DFT results

Formula  Symmetry  Theory  Result
Na₃WN₃  Cc  r²SCAN  high-frequency dielectric constant 4.21; minimum optical vibrational frequency 53 cm⁻¹; highest phonon frequency at Γ with the non-analytical term correction 1004 cm⁻¹; spectral width with ε′ < 0 between 770 and 1250 cm⁻¹ 73 cm⁻¹
KNa₂Nb₂O₄  R3̄m  r²SCAN  ρ_calc 4.63 g cm⁻³; cohesive energy 5.10 eV per atom; electronic density of states at the Fermi level N(E_F) 0.039 per eV per atom
NaYCu2O4  P4/mmm  a learned potential, Reuss's bound at 300 K, on a structure that the potential relaxed and DFT didn't  MLIP-predicted bulk modulus (Reuss average) at room temperature 85 GPa
Rb4Ta3SbO12  Pm  r²SCAN  calculated band gap 2.8 eV
Mo2CuBe3  P63/mmc  anisotropic Eliashberg theory in PBEsol  T_c (aniso. Eliashberg) 0.0 K
KTaS2  P63/mmc  r²SCAN  magnetic moment per atom 0.0 μB per atom
AlPN2  P-1  r²SCAN  magnetic moment per atom 0.0 μB per atom
fresnoite (Ba₂TiSi₂O₈)  -  G0W0@r²SCAN  min. E_g^dir (G0W0, r2SCAN start) 7.13 eV; E_g,dir − E_g (G0W0 on r2SCAN) 0.07 eV